Calculated properties

CaSnGe2O6 (space group C2/c) was studied in r2SCAN, where its average Bader volume of Ca equals 12.1 Å³, its average Bader volume of Sn equals 20.9 Å³, its average Bader volume of Ge equals 8.3 Å³ and its average Bader volume of O equals 15.5 Å³.
Pt15Zn4Sb (space group P4/mmm) was studied in r2SCAN, where its average Bader volume of Pt equals 16.6 Å³, its average Bader volume of Zn equals 9.7 Å³ and its average Bader volume of Sb equals 14.7 Å³.
HfZr5Rh6 (space group C2/m) was studied in r2SCAN, where its average Bader volume of Hf equals 12.6 Å³, its average Bader volume of Zr equals 13.8 Å³ and its average Bader volume of Rh equals 22.3 Å³.
C14H8F6N2 (space group P2_1/c) was studied in r2SCAN+rVV10, where its average Bader volume of C equals 9.6 Å³, its average Bader volume of H equals 6.4 Å³, its average Bader volume of N equals 12.8 Å³ and its average Bader volume of F equals 14.9 Å³.
Within r2SCAN+rVV10, ScTe5 (space group Cmcm) is found to have an average Bader volume of Sc of 11.5 Å³ and an average Bader volume of Te of 37.6 Å³.
K3Na3MgCl8 (space group R-3m) was studied in r2SCAN+rVV10, where its average Bader volume of K equals 20.7 Å³, its average Bader volume of Na equals 9.3 Å³, its average Bader volume of Mg equals 5.7 Å³ and its average Bader volume of Cl equals 34.9 Å³.
Within r2SCAN+U, RbNi2F6 (space group Fd-3m) is found to have an average Bader volume of Rb of 29.1 Å³, an average Bader volume of Ni of 7.7 Å³ and an average Bader volume of F of 13.8 Å³.
Cr4Mn3 (space group I4/mmm) was studied in r2SCAN, where its average Bader volume of Cr equals 13.7 Å³ and its average Bader volume of Mn equals 14.4 Å³.
Within r2SCAN, Sc3Mg2Co (space group Cmmm) is found to have an average Bader volume of Sc of 15.5 Å³, an average Bader volume of Mg of 22.6 Å³ and an average Bader volume of Co of 33.0 Å³.
HfZrCo2Sb2 (space group Pm) was studied in r2SCAN, where its average Bader volume of Hf equals 14.6 Å³, its average Bader volume of Zr equals 14.5 Å³, its average Bader volume of Co equals 15.7 Å³ and its average Bader volume of Sb equals 25.1 Å³.
TiSnSe (space group P4/nmm) was studied in r2SCAN, where its average Bader volume of Ti equals 11.7 Å³, its average Bader volume of Sn equals 23.0 Å³ and its average Bader volume of Se equals 26.3 Å³.
Within r2SCAN, Sc2Cu2Ge3 (space group Cmcm) is found to have an average Bader volume of Sc of 11.7 Å³, an average Bader volume of Cu of 13.7 Å³ and an average Bader volume of Ge of 21.3 Å³.
LaNiOs (space group Imma) was studied in r2SCAN, where its average Bader volume of La equals 19.1 Å³, its average Bader volume of Ni equals 14.3 Å³ and its average Bader volume of Os equals 20.2 Å³.
Fe3(PO4)4 (space group P2_1/c) was studied in r2SCAN+U, where its average Bader volume of Fe equals 7.5 Å³, its average Bader volume of P equals 2.8 Å³ and its average Bader volume of O equals 15.4 Å³.
Within r2SCAN+rVV10, KCaPSe4 (space group P2_1/m) is found to have an average Bader volume of K of 21.9 Å³, an average Bader volume of Ca of 14.3 Å³, an average Bader volume of P of 14.3 Å³ and an average Bader volume of Se of 36.0 Å³.
CaNi4P3 (space group P4/mmm) was studied in r2SCAN, where its average Bader volume of Ca equals 11.6 Å³, its average Bader volume of Ni equals 11.4 Å³ and its average Bader volume of P equals 16.0 Å³.
Within r2SCAN, Ru3Pt (space group P-6m2) is found to have an average Bader volume of Ru of 13.4 Å³ and an average Bader volume of Pt of 15.6 Å³.
Au6AlGe2 (space group C2/m) was studied in r2SCAN, where its average Bader volume of Au equals 20.8 Å³, its average Bader volume of Al equals 7.2 Å³ and its average Bader volume of Ge equals 15.9 Å³.
Within r2SCAN+rVV10, Ag3VSe2S2 (space group Cmm2) is found to have an average Bader volume of Ag of 22.7 Å³, an average Bader volume of V of 10.3 Å³, an average Bader volume of Se of 34.5 Å³ and an average Bader volume of S of 29.3 Å³.
Within r2SCAN+U, Cr2PaTiO8 (space group I-4m2) is found to have an average Bader volume of Cr of 9.5 Å³, an average Bader volume of Pa of 14.6 Å³, an average Bader volume of Ti of 7.1 Å³ and an average Bader volume of O of 12.9 Å³.
Within r2SCAN, SmPdIn (space group P-62m) is found to have an average Bader volume of Sm of 19.3 Å³, an average Bader volume of Pd of 24.5 Å³ and an average Bader volume of In of 23.7 Å³.
Within r2SCAN+U, La4MgMn3O12 (space group P-1) is found to have an average Bader volume of La of 17.4 Å³, an average Bader volume of Mg of 4.4 Å³, an average Bader volume of Mn of 7.1 Å³ and an average Bader volume of O of 12.0 Å³.
Within r2SCAN+U+rVV10, Fr2NaVCl6 (space group Fm-3m) is found to have an average Bader volume of Fr of 38.9 Å³, an average Bader volume of Na of 9.1 Å³, an average Bader volume of V of 9.4 Å³ and an average Bader volume of Cl of 30.1 Å³.
Within r2SCAN, SrAu2Zn2In (space group P-3m1) is found to have an average Bader volume of Sr of 19.8 Å³, an average Bader volume of Au of 28.3 Å³, an average Bader volume of Zn of 17.2 Å³ and an average Bader volume of In of 18.9 Å³.